Computed values

amorphous HfO2 with 6.7 OH per nm², reaction [C6H5N]H* + Y(MeCp)3 → [C6H5N]Y(MeCp)2* + MeCpH (Y(MeCp)3 = tris(methylcyclopentadienyl)yttrium) at a full inhibitor layer of aniline (bound by aniline + OH* → C6H6N* + H2O; 4.2 per nm²), 1.19 nm² cell, gas at 10 Pa by transition-state theory on rev-vdW-DF2//r²SCAN+rVV10 (remark: not checked against measurements; from a constrained structure, not a true saddle; one patch of a glass that a learned potential made; the final products' energy is unknown; with estimated vibrations) => lg(r_net / s⁻¹) per site, competing pathways excluded, T = 150 °C -40.0, lg(r_net / s⁻¹) per site, competing pathways excluded, T = 250 °C -33.0, lg(r_net / s⁻¹) per site, competing pathways excluded, T = 350 °C -28.2